Simulation summary

Compound; Symmetry; Theory; Remark; Energy difference ΔE with respect to the wurtzite phase [meV atom⁻¹]
zinc sulfide (ZnS); P63/mmc, No. 194; PBEsol; -; 291.7
gallium antimonide (GaSb); Cmcm, No. 63; WC; doubtful: it includes the strain energy of another functional's geometry; 107.5